First-principles data

Q: What does r2SCAN meta-GGA give for Am2BaS8Si2 (Cc)?
A: The 5p orbital population per Ba atom (occupied states) is 6.0, the Ba 5p-band center vs. VBM (occupied states) is -12.04 eV, the 6d orbital population per Am atom (occupied states) is 1.8, the 5f orbital population per Am atom (occupied states) is 6.3, the Am 5f-band center vs. VBM (occupied states) is -0.81 eV and the 3p orbital population per Si atom (occupied states) is 2.2.

Q: What does r2SCAN+U give for F6LuNi (C2/m)?
A: The 2p orbital population per F atom (occupied states) is 5.6 and the F 2p-band center vs. VBM (occupied states) is -2.83 eV.

Task: estimate the r2SCAN meta-GGA result for BiSc6Si2 (Immm).
Answer: 6p orbital population per Bi atom (occupied states) 3.9 and centre of gravity of the occupied Bi 6p states with respect to the Fermi energy -3.51 eV

Q: What does r2SCAN+rVV10 give for Au3Ba3P2 (Cmcm)?
A: The 5p orbital population per Ba atom (occupied states) is 6.0, the centre of gravity of the occupied Ba 5p states with respect to the Fermi energy is -13.88 eV, the 5d orbital population per Au atom (occupied states) is 9.7, the centre of gravity of the occupied Au 5d states with respect to the Fermi energy is -4.72 eV, the 3p orbital population per P atom (occupied states) is 4.5 and the centre of gravity of the occupied P 3p states with respect to the Fermi energy is -2.64 eV.

Task: estimate the r2SCAN meta-GGA result for Mg6ZnIn2 (P42/mnm).
Answer: 3d orbital population per Zn atom (occupied states) 10, centre of gravity of the occupied Zn 3d states with respect to the Fermi energy -7.53 eV, 5s orbital population per In atom (occupied states) 1.7, centre of gravity of the occupied In 5s states with respect to the Fermi energy -5.85 eV, 5p orbital population per In atom (occupied states) 3.7 and centre of gravity of the occupied In 5p states with respect to the Fermi energy -2.77 eV

Task: estimate the r2SCAN meta-GGA result for Au2InMg3 (Pmc21).
Answer: 5d orbital population per Au atom (occupied states) 9.8, centre of gravity of the occupied Au 5d states with respect to the Fermi energy -5.23 eV, 5s orbital population per In atom (occupied states) 1.5, centre of gravity of the occupied In 5s states with respect to the Fermi energy -5.63 eV, 5p orbital population per In atom (occupied states) 2.8 and centre of gravity of the occupied In 5p states with respect to the Fermi energy -3.40 eV

Q: What does r2SCAN meta-GGA give for Cs2GdLaO4 (P-3m1)?
A: The 5d orbital population per Gd atom (occupied states) is 1.2, the Gd 5d-band center vs. VBM (occupied states) is -1.57 eV, the 4f orbital population per Gd atom (occupied states) is 7.1, the Gd 4f-band center vs. VBM (occupied states) is -2.37 eV, the 2p orbital population per O atom (occupied states) is 5.0 and the O 2p-band center vs. VBM (occupied states) is -1.02 eV.

Task: estimate the r2SCAN meta-GGA result for Hf2Pd4Sb4Zr (I-42m).
Answer: 5d orbital population per Hf atom (occupied states) 2.9, Hf 5d-band center vs. VBM (occupied states) -2.65 eV, 4d orbital population per Zr atom (occupied states) 3.0, Zr 4d-band center vs. VBM (occupied states) -2.35 eV, 4d orbital population per Pd atom (occupied states) 9.2 and Pd 4d-band center vs. VBM (occupied states) -3.90 eV

Task: estimate the r2SCAN meta-GGA result for Ba5InSi2 (I4/mcm).
Answer: 5p orbital population per Ba atom (occupied states) 6.0, centre of gravity of the occupied Ba 5p states with respect to the Fermi energy -14.18 eV, 5s orbital population per In atom (occupied states) 1.7, centre of gravity of the occupied In 5s states with respect to the Fermi energy -4.90 eV, 5p orbital population per In atom (occupied states) 3.3 and centre of gravity of the occupied In 5p states with respect to the Fermi energy -0.77 eV

Q: What does r2SCAN+rVV10 give for C12H12O4 (P21)?
A: The 2p orbital population per C atom (occupied states) is 2.7, the C 2p-band center vs. VBM (occupied states) is -5.25 eV, the 1s orbital population per H atom (occupied states) is 0.6, the H 1s-band center vs. VBM (occupied states) is -6.07 eV, the 2p orbital population per O atom (occupied states) is 4.7 and the O 2p-band center vs. VBM (occupied states) is -4.39 eV.

Task: estimate the r2SCAN meta-GGA result for AuMg2 (Pnma).
Answer: 5d orbital population per Au atom (occupied states) 9.8 and centre of gravity of the occupied Au 5d states with respect to the Fermi energy -5.16 eV

Q: What does r2SCAN meta-GGA give for Au4InSn12 (Im-3)?
A: The 5s orbital population per Sn atom (occupied states) is 1.6, the centre of gravity of the occupied Sn 5s states with respect to the Fermi energy is -6.99 eV, the 5p orbital population per Sn atom (occupied states) is 2.5 and the centre of gravity of the occupied Sn 5p states with respect to the Fermi energy is -2.90 eV.